First-principles data

Al5As4Sb (space group I-4m2), -0.5% uniaxial strain along [001] | DFT (PBEsol) (remark: without LO-TO splitting) | ω$_{max}$(Γ): 373 cm^-1